Computed values

Calculations on Sc on Pb's site in galena (PbS) (Fm-3m) with HSE06 + a hydrogenic model with r²SCAN's band mass (remark: spin-orbit coupling matters here, and is left out; less sure for a partly filled d or f shell; this method missed its lab check) yield an ε(0/+) − E_v of 0.80 eV and an E_c − ε(0/+) of 0.00 eV.